Relaxed structures from a DFT study of these cases:
- an N vacancy with added 2 H near the interface of Al2O3 on GaN(0001)
- an N vacancy near the interface of Al2O3 on GaN(0001)

They can include metastable forms and reference structures, such as a clean host or a free molecule. Learned potentials proposed many of the starting structures, and made any amorphous part.

A periodic cell (Al52Ga75H6N74O79, charge +2, net moment 1 μB), relaxed in r2SCAN:
286
Lattice="11.4785 0 0 -0.4415 11.47 0 -0.3313 -0.3754 23.6772" pbc="T T T"
N 2.513 4.013 0.078
N 0.818 10.147 0.143
N 6.548 0.145 0.237
N 0.311 1.717 0.23
N 8.68 2.556 0.165
N 10.95 4.797 0.198
N 4.756 6.272 0.206
N 6.99 8.462 0.179
N 3.902 9.36 0.162
N 1.69 7.079 0.281
N 10.09 7.897 0.306
N 9.158 10.923 0.299
Ga 5.17 1.476 0.687
Ga 2.15 2.208 0.738
Ga 7.271 3.934 0.775
Ga 4.309 4.467 0.759
Ga 5.679 9.776 0.836
Ga 2.589 10.647 0.807
Ga 8.283 0.762 0.882
Ga 10.459 3.038 0.855
Ga 1.237 5.259 0.851
Ga 9.534 6.065 0.867
Ga 6.64 6.574 0.865
Ga 3.495 7.578 0.852
Ga 0.371 8.387 0.893
Ga 8.692 9.091 0.92
Ga 10.958 11.374 0.876
N 5.197 1.453 2.663
N 2.115 2.208 2.695
N 7.405 3.738 2.744
N 4.316 4.484 2.713
N 2.563 10.63 2.745
N 8.291 0.703 2.793
N 10.501 2.982 2.774
N 1.241 5.27 2.775
N 9.636 6.038 2.818
N 6.546 6.787 2.8
N 3.448 7.568 2.777
N 0.368 8.344 2.808
N 8.731 9.103 2.829
N 5.657 9.851 2.763
N 10.955 11.389 2.79
Ga 6.51 0.185 3.382
Ga 3.445 0.949 3.37
Ga 0.36 1.71 3.407
Ga 8.726 2.487 3.421
Ga 5.644 3.219 3.372
Ga 2.56 3.98 3.39
Ga 10.955 4.764 3.433
Ga 7.862 5.509 3.435
Ga 4.77 6.27 3.385
Ga 1.684 7.052 3.43
Ga 10.071 7.824 3.441
Ga 6.965 8.574 3.437
Ga 3.885 9.356 3.408
Ga 0.809 10.126 3.439
Ga 9.177 10.893 3.437
N 6.517 0.182 5.326
N 3.429 0.939 5.319
N 0.349 1.696 5.349
N 5.643 3.222 5.319
N 2.545 3.984 5.339
N 4.758 6.286 5.332
N 3.873 9.356 5.346
N 8.739 2.468 5.364
N 10.947 4.75 5.374
N 7.854 5.517 5.368
N 1.666 7.044 5.366
N 10.064 7.818 5.378
N 6.967 8.593 5.372
N 0.787 10.11 5.37
N 9.18 10.885 5.372
Ga 11.389 -0.084 6.014
Ga 8.282 0.68 5.993
Ga 5.189 1.445 5.971
Ga 2.108 2.201 5.996
Ga 10.508 2.965 6.008
Ga 7.404 3.735 5.988
Ga 4.318 4.498 5.952
Ga 1.229 5.261 6.011
Ga 9.618 6.029 5.999
Ga 6.528 6.8 5.976
Ga 3.435 7.566 5.973
Ga 0.349 8.325 6.014
Ga 8.742 9.097 6.007
Ga 5.637 9.874 5.987
Ga 2.548 10.63 5.993
N 8.282 0.667 7.941
N 5.172 1.445 7.913
N 7.403 3.733 7.933
N 4.313 4.506 7.89
N 9.603 6.019 7.941
N 6.533 6.816 7.915
N 3.421 7.572 7.915
N 8.755 9.092 7.95
N 5.626 9.887 7.93
N 2.526 10.623 7.935
N -0.084 -0.103 7.961
N 2.094 2.192 7.95
N 10.511 2.951 7.961
N 1.214 5.257 7.974
N 0.343 8.31 7.96
Ga 5.625 3.224 8.527
Ga 2.567 3.975 8.542
Ga 4.761 6.299 8.497
Ga 6.967 8.618 8.534
Ga 6.504 0.204 8.586
Ga 3.421 0.919 8.586
Ga 0.338 1.661 8.625
Ga 8.732 2.448 8.56
Ga 10.901 4.747 8.589
Ga 7.834 5.528 8.566
Ga 1.673 7.053 8.585
Ga 10.059 7.789 8.593
Ga 3.857 9.361 8.551
Ga 0.783 10.081 8.622
Ga 9.185 10.881 8.596
N 4.763 6.318 10.418
N 6.471 0.26 10.542
N 3.391 0.903 10.541
N 8.734 2.45 10.498
N 5.611 3.237 10.462
N 2.593 3.966 10.497
N 7.797 5.529 10.527
N 10.053 7.754 10.542
N 6.968 8.666 10.467
N 3.841 9.37 10.488
N 9.201 10.89 10.542
N 0.325 1.622 10.613
N 10.87 4.742 10.566
N 1.687 7.021 10.569
N 0.785 10.014 10.585
Ga 7.381 3.715 11.041
Ga 1.22 5.206 10.995
Ga 2.104 2.194 11.139
Ga 10.475 2.925 11.132
Ga 4.361 4.558 11.058
Ga 6.491 6.863 11.066
Ga 3.475 7.586 11.085
Ga 8.757 9.111 11.082
Ga 5.612 9.927 11.074
Ga 8.271 0.671 11.2
Ga 5.108 1.514 11.19
Ga 0.324 8.229 11.238
Ga 2.521 10.593 11.21
Ga 9.524 6.02 11.253
Ga -0.523 11.265 11.302
H 8.321 0.63 12.737
O 1.146 4.992 12.835
O 6.53 7.361 12.841
O 7.304 3.33 12.864
O 4.794 4.793 12.901
O 3.852 7.519 12.898
O 9.038 8.966 12.915
O 5.285 10.025 12.887
O 4.657 1.97 13.002
O 1.84 2.376 12.974
O 10.435 2.995 13.086
O 9.014 6.14 13.114
O 0.199 7.828 13.142
O -0.27 10.691 13.11
O 2.523 10.799 13.097
Al 8.097 7.669 13.626
Al 5.608 3.329 13.721
Al 0.598 3.514 13.741
Al 8.76 2.908 13.845
Al 5.253 8.415 13.785
Al 4.039 6.068 13.896
Al 0.876 6.372 13.889
Al 10.54 9.182 14.041
Al 4.118 10.925 13.974
Al 2.998 2.303 14.329
Al 1.117 11.046 14.314
O 8.701 1.375 14.78
O -0.249 5.313 14.848
O 2.442 6.192 14.757
O 6.909 8.645 14.806
Al 9.397 5.761 14.853
O 5.59 0.466 15.009
O 4.125 3.594 14.951
O 4.232 9.439 14.992
O 8.944 4.079 15.11
O 5.037 6.855 15.1
O 9.567 7.645 15.07
O 0.481 0.726 15.227
O 3.143 0.684 15.181
O 6.642 2.979 15.201
O 0.67 9.514 15.235
O 9.433 10.268 15.19
O 1.456 3.086 15.28
Al 10.195 0.512 15.36
Al 7.053 1.214 15.57
O 7.536 6.004 15.745
Al 7.914 9.696 15.834
Al 6.452 7.371 16.115
Al 7.439 4.25 16.193
Al 4.539 0.848 16.487
Al 2.528 6.539 16.478
O 7.279 11.136 16.532
Al 0.702 2.024 16.586
Al -0.059 5.204 16.627
Al 4.281 3.949 16.654
Al 4.08 9.203 16.678
O 10.383 1.489 16.834
Al 0.892 8.815 16.848
O 9.809 5.885 16.941
O 0.811 6.709 16.88
Al 9.433 7.642 16.926
O 2.649 8.237 16.903
O 7.857 8.396 17.038
O 6.172 1.463 17.219
O 3.827 2.363 17.279
O 5.876 4.49 17.266
O 3.209 5.205 17.417
O 5.308 8.081 17.385
O 10.637 8.836 17.413
O 0.149 3.662 17.455
O 4.019 10.78 17.506
O 8.509 3.8 17.663
Al 7.135 0.324 18.035
Al 9.499 2.42 17.978
O 1.535 1.45 18.151
Al 9.062 5.305 18.53
O 1.447 9.802 18.474
O 8.439 1.193 18.799
Al 3.2 2.271 18.913
O 9.108 7.125 18.925
Al 5.85 4.603 19.027
Al 10.353 9.439 19.041
Al 5.07 7.693 19.093
Al 1.566 -0.021 19.189
Al 0.316 3.515 19.318
O 10.715 5.062 19.329
H 8.237 7.418 19.253
O 5.931 10.825 19.31
O -0.615 11.12 19.306
O 2.157 3.682 19.384
Al 3.01 5.284 19.392
O 4.71 5.993 19.389
O 8.723 10.137 19.397
Al 4.097 10.657 19.393
O 10.508 2.287 19.461
O 7.497 5.115 19.54
O 3.73 8.82 19.493
O 3.378 0.583 19.593
O 1.782 6.594 19.555
Al 1.886 8.445 19.627
Al 9.862 0.564 19.706
O 4.877 3.263 19.714
O -0.027 8.274 19.843
O 6.569 8.077 19.913
Al 7.142 9.703 19.898
Al 0.006 6.529 19.952
H 6.833 1.857 20.325
O 1.556 -0.213 21.174
O 6.77 2.095 21.263
O 0.509 3.712 21.277
O 3.173 5.072 21.318
Al 7.646 5.173 21.297
O 3.962 10.639 21.342
O 9.312 0.675 21.439
O 1.921 8.714 21.44
O 3.385 2.29 21.542
Al 5.151 3.034 21.601
O 8.927 3.915 21.602
O 10.799 6.281 21.59
Al 3.156 0.479 21.729
O 5.933 4.81 21.651
O 8.062 6.865 21.72
O 4.843 7.651 21.71
O 10.139 9.299 21.74
O 7.308 9.715 21.661
Al 2.217 3.652 21.873
Al 8.429 2.184 22.017
Al 10.606 4.523 22.045
Al 6.651 8.046 21.959
Al 3.615 8.998 21.981
Al 0.503 9.745 21.957
Al 4.536 5.91 22.057
Al 9.69 7.539 22.178
Al 8.818 10.484 22.17
H 6.244 -0.277 22.895
H -0.038 1.314 22.887
H 1.35 6.732 22.94
N 5.256 2.845 23.584
N 3.091 0.525 23.675

A periodic cell (Al52Ga75H6N74O79, charge +2, net moment 1 μB), relaxed in r2SCAN:
286
Lattice="11.4785 0 0 -0.4415 11.47 0 -0.3313 -0.3754 23.6772" pbc="T T T"
N 8.702 2.515 0.136
N 2.517 4.008 0.065
N 0.816 10.146 0.131
N 6.539 0.162 0.225
N 0.309 1.711 0.218
N 10.975 4.782 0.186
N 4.718 6.277 0.201
N 6.98 8.498 0.162
N 3.892 9.361 0.152
N 1.672 7.077 0.271
N 10.094 7.901 0.295
N 9.162 10.904 0.279
H 7.257 5.327 0.415
Ga 5.138 1.462 0.693
Ga 2.144 2.206 0.723
Ga 10.458 3.028 0.833
Ga 7.243 3.643 0.787
Ga 4.287 4.462 0.769
Ga 1.25 5.248 0.838
Ga 3.454 7.593 0.844
Ga 5.657 9.818 0.818
Ga 2.578 10.649 0.794
Ga 8.294 0.731 0.861
Ga 9.644 6.077 0.876
Ga 6.447 6.789 0.898
Ga 0.37 8.398 0.883
Ga 8.699 9.094 0.911
Ga 10.956 11.372 0.86
N 5.187 1.448 2.671
N 2.109 2.208 2.685
N 7.393 3.732 2.718
N 4.306 4.492 2.722
N 5.65 9.853 2.75
N 2.556 10.63 2.736
N 8.286 0.699 2.779
N 10.495 2.981 2.76
N 1.238 5.271 2.766
N 9.642 6.041 2.817
N 6.527 6.792 2.795
N 3.437 7.571 2.77
N 0.361 8.345 2.8
N 8.725 9.101 2.821
N 10.949 11.387 2.778
Ga 6.505 0.186 3.38
Ga 3.433 0.947 3.369
Ga 0.355 1.708 3.397
Ga 8.729 2.479 3.414
Ga 5.624 3.216 3.376
Ga 2.548 3.977 3.39
Ga 10.957 4.755 3.431
Ga 7.862 5.509 3.4
Ga 4.742 6.269 3.402
Ga 1.673 7.052 3.427
Ga 10.069 7.832 3.443
Ga 6.961 8.591 3.442
Ga 3.877 9.36 3.403
Ga 0.804 10.127 3.433
Ga 9.174 10.894 3.43
N 6.513 0.18 5.321
N 3.422 0.939 5.316
N 0.343 1.696 5.339
N 5.638 3.223 5.315
N 2.538 3.983 5.337
N 7.846 5.516 5.335
N 4.752 6.288 5.335
N 3.868 9.357 5.34
N 8.732 2.469 5.351
N 10.943 4.749 5.369
N 1.66 7.044 5.361
N 10.058 7.819 5.374
N 6.962 8.593 5.367
N 0.782 10.11 5.363
N 9.175 10.885 5.364
Ga 11.384 -0.084 6.01
Ga 8.278 0.68 5.989
Ga 5.184 1.443 5.968
Ga 2.1 2.2 5.995
Ga 10.504 2.963 6.004
Ga 7.4 3.738 5.981
Ga 4.31 4.497 5.953
Ga 1.224 5.262 6.011
Ga 9.61 6.027 5.99
Ga 6.526 6.798 5.971
Ga 3.426 7.57 5.976
Ga 0.344 8.326 6.013
Ga 8.738 9.099 6.007
Ga 5.63 9.874 5.987
Ga 2.542 10.63 5.991
N 8.279 0.667 7.933
N 5.168 1.445 7.906
N 2.088 2.192 7.946
N 7.401 3.735 7.923
N 4.309 4.507 7.885
N 9.597 6.019 7.93
N 6.531 6.815 7.907
N 3.417 7.572 7.912
N 8.75 9.092 7.945
N 5.623 9.886 7.925
N 2.522 10.622 7.93
N -0.088 -0.103 7.955
N 10.507 2.95 7.952
N 1.209 5.258 7.97
N 0.339 8.309 7.955
Ga 5.622 3.224 8.522
Ga 2.563 3.975 8.541
Ga 4.758 6.299 8.496
Ga 6.963 8.617 8.534
Ga 6.501 0.204 8.583
Ga 3.417 0.919 8.583
Ga 0.333 1.66 8.624
Ga 8.728 2.448 8.556
Ga 10.896 4.747 8.587
Ga 7.831 5.528 8.566
Ga 1.669 7.053 8.586
Ga 10.055 7.788 8.591
Ga 3.854 9.361 8.55
Ga 0.778 10.081 8.621
Ga 9.182 10.881 8.595
N 4.763 6.318 10.414
N 6.47 0.259 10.533
N 3.389 0.903 10.533
N 8.732 2.45 10.49
N 5.611 3.237 10.453
N 2.592 3.967 10.492
N 7.796 5.53 10.524
N 10.051 7.754 10.537
N 6.966 8.666 10.464
N 3.84 9.37 10.483
N 9.199 10.889 10.538
N 0.322 1.621 10.607
N 10.867 4.742 10.56
N 1.686 7.022 10.565
N 0.782 10.013 10.58
Ga 7.38 3.714 11.038
Ga 1.218 5.206 10.992
Ga 2.102 2.193 11.135
Ga 10.472 2.924 11.133
Ga 4.361 4.556 11.057
Ga 6.49 6.864 11.07
Ga 3.474 7.586 11.084
Ga 8.755 9.11 11.084
Ga 5.61 9.928 11.075
Ga 8.268 0.671 11.196
Ga 5.108 1.513 11.184
Ga 0.322 8.229 11.24
Ga 2.519 10.592 11.206
Ga 9.523 6.021 11.256
Ga -0.526 11.263 11.302
H 8.316 0.626 12.732
O 1.146 4.994 12.829
O 6.533 7.369 12.841
O 7.305 3.326 12.855
O 4.801 4.793 12.895
O 3.857 7.522 12.893
O 9.039 8.968 12.914
O 5.282 10.033 12.884
O 4.662 1.965 12.988
O 1.839 2.38 12.964
O 10.432 2.993 13.081
O 9.015 6.144 13.11
O 0.201 7.824 13.136
O -0.273 10.686 13.105
O 2.52 10.79 13.085
Al 8.099 7.675 13.635
Al 5.611 3.321 13.718
Al 0.596 3.518 13.738
Al 8.753 2.903 13.849
Al 5.254 8.425 13.789
Al 4.049 6.071 13.892
Al 0.883 6.373 13.889
Al 10.537 9.181 14.049
Al 4.111 10.937 13.976
Al 2.992 2.301 14.326
Al 1.12 11.037 14.309
O 8.701 1.364 14.773
O -0.242 5.306 14.841
O 2.452 6.189 14.75
O 6.912 8.655 14.808
O 4.133 3.585 14.94
Al 9.402 5.761 14.85
O 5.591 0.473 15.006
O 4.231 9.446 14.989
O 8.948 4.082 15.101
O 5.042 6.862 15.096
O 9.574 7.647 15.065
O 0.497 0.72 15.217
O 3.151 0.674 15.158
O 6.658 2.976 15.188
O 0.669 9.505 15.227
O 9.429 10.273 15.199
O 1.466 3.084 15.266
Al 10.208 0.519 15.351
Al 7.056 1.206 15.581
O 7.544 6.009 15.735
Al 7.904 9.714 15.85
Al 6.458 7.375 16.113
Al 7.444 4.25 16.186
Al 4.54 0.852 16.485
Al 2.541 6.539 16.473
Al 0.719 2.032 16.581
Al 4.281 3.943 16.645
Al -0.049 5.211 16.623
O 7.251 11.142 16.55
Al 4.085 9.213 16.677
O 10.406 1.537 16.791
Al 0.897 8.8 16.839
O 9.816 5.885 16.934
O 0.818 6.724 16.853
Al 9.434 7.642 16.924
O 2.661 8.236 16.9
O 7.86 8.396 17.037
O 6.162 1.482 17.216
O 5.878 4.494 17.243
O 3.811 2.359 17.259
O 3.211 5.198 17.41
O 5.313 8.088 17.38
O 10.643 8.83 17.409
O 0.19 3.682 17.451
O 4.007 10.787 17.505
O 8.518 3.796 17.652
Al 9.505 2.411 17.966
Al 7.12 0.365 18.069
O 1.544 1.446 18.136
Al 9.063 5.297 18.523
O 1.448 9.794 18.469
O 8.504 1.148 18.74
Al 3.234 2.292 18.919
O 9.108 7.115 18.92
Al 5.843 4.593 19.005
Al 10.367 9.438 19.035
Al 5.073 7.696 19.084
Al 1.576 -0.018 19.171
H 8.239 7.412 19.243
Al 0.321 3.514 19.309
O 10.714 5.059 19.329
O 5.932 10.793 19.289
O -0.604 11.119 19.297
O 10.522 2.291 19.445
O 2.149 3.675 19.402
Al 3.024 5.267 19.391
O 4.714 6.002 19.385
O 8.745 10.103 19.422
Al 4.109 10.665 19.395
O 7.485 5.117 19.516
O 1.785 6.587 19.532
O 3.734 8.82 19.502
O 3.382 0.59 19.599
Al 1.891 8.436 19.616
Al 9.878 0.569 19.708
O 4.786 3.319 19.666
O -0.023 8.268 19.844
O 6.569 8.07 19.919
Al 7.15 9.7 19.888
Al 0.015 6.521 19.951
O 1.562 -0.221 21.171
O 6.724 2.109 21.309
O 0.51 3.695 21.281
O 3.138 5.101 21.32
Al 7.63 5.133 21.268
O 3.963 10.632 21.343
O 9.325 0.664 21.431
O 1.92 8.698 21.436
O 3.416 2.289 21.555
Al 5.233 2.963 21.55
O 8.919 3.915 21.612
O 10.801 6.269 21.59
Al 3.165 0.482 21.705
O 5.92 4.811 21.661
O 8.048 6.829 21.741
O 4.841 7.641 21.722
O 10.144 9.28 21.745
O 7.31 9.699 21.658
Al 2.232 3.644 21.843
Al 8.309 2.151 21.933
Al 6.649 8.033 21.919
Al 0.503 9.735 21.938
Al 10.595 4.499 22.023
Al 4.527 5.895 22.034
Al 3.614 8.991 21.96
Al 8.822 10.478 22.138
Al 9.683 7.522 22.16
H 6.23 -0.232 22.881
H -0.051 1.311 22.875
H 1.334 6.727 22.929
N 5.222 2.843 23.646
N 3.081 0.52 23.667

A periodic cell (Al52Ga75H6N74O79, charge +2, net moment 1 μB), relaxed in r2SCAN:
286
Lattice="11.4785 0 0 -0.4415 11.47 0 -0.3313 -0.3754 23.6772" pbc="T T T"
N 0.801 10.116 0.025
N 8.762 2.411 0.133
N 2.53 4.031 0.064
N 10.892 4.827 0.117
H 7.864 5.025 0.114
N 6.989 8.604 0.142
N 6.545 0.192 0.227
N 0.339 1.719 0.189
N 4.845 6.279 0.214
N 1.715 7.073 0.24
N 3.915 9.378 0.178
N 10.09 7.876 0.268
N 9.178 10.892 0.276
Ga 5.145 1.477 0.688
Ga 2.16 2.218 0.709
Ga 7.329 3.608 0.714
Ga 2.552 10.644 0.742
Ga 10.478 3.026 0.794
Ga 4.319 4.49 0.777
Ga 1.218 5.265 0.802
Ga 3.511 7.586 0.831
Ga 0.387 8.389 0.836
Ga 5.666 9.861 0.831
Ga 10.982 11.363 0.806
Ga 8.312 0.693 0.88
Ga 9.596 6.12 0.892
Ga 6.595 6.882 0.903
Ga 8.717 9.101 0.899
N 5.188 1.456 2.662
N 2.116 2.218 2.669
N 10.505 2.988 2.728
N 7.395 3.737 2.674
N 4.308 4.505 2.722
N 1.228 5.277 2.733
N 2.547 10.638 2.699
N 10.96 11.391 2.739
N 8.293 0.697 2.79
N 9.627 6.031 2.801
N 6.525 6.815 2.811
N 3.441 7.577 2.757
N 0.361 8.347 2.763
N 8.733 9.104 2.812
N 5.655 9.869 2.761
Ga 6.507 0.199 3.385
Ga 3.432 0.95 3.352
Ga 0.36 1.71 3.371
Ga 8.734 2.49 3.39
Ga 5.633 3.225 3.355
Ga 2.547 3.989 3.371
Ga 10.958 4.753 3.416
Ga 7.844 5.509 3.39
Ga 4.746 6.285 3.394
Ga 1.675 7.059 3.403
Ga 10.073 7.835 3.426
Ga 6.969 8.61 3.45
Ga 3.873 9.373 3.383
Ga 0.805 10.13 3.41
Ga 9.193 10.898 3.419
N 6.516 0.194 5.323
N 3.423 0.948 5.303
N 0.348 1.704 5.319
N 8.74 2.481 5.331
N 5.641 3.235 5.3
N 2.538 3.995 5.32
N 7.848 5.524 5.325
N 4.753 6.301 5.33
N 1.663 7.054 5.343
N 3.867 9.369 5.325
N 0.786 10.118 5.346
N 10.946 4.758 5.353
N 10.065 7.823 5.357
N 6.969 8.608 5.372
N 9.188 10.894 5.355
Ga 4.31 4.508 5.941
Ga -0.084 -0.072 6.004
Ga 8.287 0.691 5.973
Ga 5.183 1.458 5.962
Ga 2.103 2.212 5.981
Ga 10.51 2.971 5.992
Ga 7.404 3.745 5.967
Ga 1.228 5.272 6.002
Ga 9.613 6.034 5.978
Ga 6.528 6.807 5.963
Ga 3.429 7.583 5.967
Ga 0.35 8.336 6.001
Ga 8.749 9.109 5.999
Ga 5.629 9.886 5.979
Ga 2.545 10.642 5.984
N 8.288 0.68 7.918
N 5.17 1.46 7.903
N 2.093 2.209 7.936
N 10.515 2.961 7.945
N 7.407 3.748 7.906
N 4.307 4.52 7.876
N 9.604 6.033 7.92
N 6.535 6.824 7.9
N 3.422 7.588 7.909
N 0.346 8.327 7.947
N 8.762 9.104 7.937
N 5.625 9.894 7.918
N 2.529 10.641 7.928
N -0.077 -0.084 7.954
N 1.216 5.271 7.965
Ga 8.731 2.463 8.542
Ga 5.627 3.245 8.51
Ga 2.567 3.984 8.547
Ga 4.761 6.309 8.493
Ga 6.972 8.626 8.518
Ga 6.509 0.214 8.563
Ga 3.416 0.942 8.59
Ga 0.348 1.68 8.633
Ga 10.901 4.759 8.578
Ga 7.838 5.538 8.555
Ga 1.673 7.069 8.579
Ga 10.064 7.8 8.587
Ga 3.856 9.377 8.553
Ga 0.788 10.098 8.621
Ga 9.19 10.895 8.584
N 5.619 3.267 10.433
N 4.767 6.329 10.415
N 6.982 8.672 10.447
N 6.486 0.258 10.51
N 3.388 0.939 10.544
N 8.729 2.467 10.474
N 2.591 3.98 10.507
N 7.806 5.544 10.512
N 10.064 7.769 10.537
N 3.843 9.391 10.495
N 9.207 10.904 10.53
N 0.34 1.649 10.629
N 10.87 4.757 10.552
N 1.688 7.043 10.558
N 0.796 10.039 10.587
Ga 7.381 3.734 11.04
Ga 1.219 5.229 10.986
Ga 10.465 2.94 11.123
Ga 4.362 4.566 11.07
Ga 6.501 6.875 11.056
Ga 3.478 7.597 11.084
Ga 8.765 9.123 11.078
Ga 5.63 9.929 11.054
Ga 8.275 0.688 11.175
Ga 5.142 1.528 11.16
Ga 2.115 2.225 11.213
Ga 0.333 8.256 11.239
Ga 2.53 10.634 11.219
Ga 9.527 6.033 11.252
Ga -0.523 11.289 11.295
H 8.329 0.675 12.714
O 1.124 5.046 12.822
O 6.554 7.376 12.826
O 4.794 1.915 12.934
O 7.293 3.383 12.863
O 4.721 4.769 12.931
O 3.847 7.51 12.893
O 9.05 8.98 12.911
O 5.345 9.986 12.877
O 1.797 2.464 13.066
O 10.374 3.012 13.063
O 9.013 6.151 13.108
O -0.273 10.731 13.099
O 2.55 10.891 13.124
O 0.221 7.891 13.156
Al 8.113 7.683 13.63
Al 5.57 3.301 13.715
Al 8.706 2.887 13.846
Al 0.474 3.622 13.76
Al 5.276 8.365 13.793
Al 3.989 6.073 13.919
Al 0.839 6.408 13.895
Al 4.179 10.867 13.913
Al 10.544 9.209 14.043
Al 1.102 11.18 14.296
Al 2.762 2.428 14.56
O 8.619 1.345 14.786
O -0.308 5.266 14.766
O 2.392 6.225 14.784
O 6.944 8.612 14.844
Al 9.328 5.744 14.863
O 5.437 0.477 15.029
O 4.064 3.566 15.012
O 4.226 9.404 14.963
O 0.353 0.833 15.145
O 8.965 4.015 15.141
O 5.056 6.851 15.062
O 9.659 7.635 15.074
O 6.611 2.965 15.194
O 0.706 9.692 15.247
O 9.411 10.228 15.216
Al 10.097 0.476 15.349
O 2.914 0.82 15.339
O 1.275 3.208 15.392
Al 6.951 1.174 15.569
O 7.52 5.947 15.617
Al 7.923 9.634 15.933
Al 6.482 7.311 16.102
Al 7.432 4.224 16.202
Al 4.418 0.863 16.521
Al -0.161 4.992 16.537
Al 2.385 6.496 16.533
O 7.183 11.081 16.537
Al 0.56 1.944 16.615
Al 4.043 9.152 16.649
Al 4.273 3.952 16.716
O 10.301 1.269 16.914
O 9.741 5.82 16.88
O 2.529 8.233 16.884
Al 0.982 9.216 16.901
O 0.752 6.344 17.017
Al 9.635 7.618 16.951
O 7.976 8.261 17.069
O 6.087 1.454 17.203
O 5.884 4.517 17.269
O 5.318 8.063 17.344
O 3.756 2.387 17.393
O -0.2 3.472 17.442
O 3.255 5.253 17.432
O 10.79 8.891 17.428
O 3.947 10.749 17.455
O 8.464 3.812 17.702
Al 9.495 2.442 17.885
Al 7.075 0.355 18.049
O 1.222 1.581 18.331
O 1.542 9.952 18.497
Al 9.143 5.362 18.556
O 8.434 1.199 18.726
Al 5.903 4.66 19.032
O 9.716 7.176 18.967
Al 3.473 2.399 19.15
Al 5.079 7.686 19.055
Al 10.27 9.273 19.103
Al 0.444 3.363 19.232
O 5.88 10.774 19.249
Al 1.478 0.052 19.27
O 8.643 10.085 19.289
Al 4.049 10.656 19.34
O -0.682 11.024 19.339
O 2.224 3.732 19.365
O 10.761 4.899 19.386
Al 2.968 5.378 19.379
O 4.707 6.006 19.413
O 3.744 8.81 19.426
O 7.55 5.236 19.517
O 1.718 6.663 19.497
Al 9.72 0.363 19.611
O 3.361 0.631 19.565
O 10.41 2.285 19.554
Al 1.936 8.475 19.643
O 4.955 3.314 19.721
Al -0.156 6.627 19.75
Al 7.084 9.656 19.85
O 6.523 8.043 19.944
O 0.117 8.487 20.044
H 9.867 2.802 20.182
O 1.554 -0.234 21.153
O 0.547 3.57 21.279
O 3.136 5.137 21.329
Al 7.666 5.109 21.271
O 3.957 10.64 21.304
O 9.283 0.602 21.366
O 6.727 2.043 21.367
O 3.43 2.309 21.465
O 8.979 3.815 21.498
O 10.792 6.29 21.505
O 2.032 8.691 21.463
Al 5.295 2.975 21.608
O 5.95 4.804 21.641
O 7.267 9.716 21.615
Al 3.16 0.471 21.685
O 4.843 7.647 21.75
O 10.019 9.239 21.702
O 8.027 6.788 21.794
Al 0.474 9.612 21.767
Al 2.252 3.665 21.852
Al 10.654 4.522 21.912
Al 6.644 8.036 21.899
Al 8.31 2.06 21.963
Al 4.559 5.9 22.032
Al 3.666 9.015 22.001
Al 9.657 7.495 22.125
Al 8.771 10.455 22.146
H -0.002 1.319 22.845
H 6.248 -0.21 22.883
H 1.386 6.735 22.897
N 3.089 0.535 23.638
N 5.237 2.862 23.647
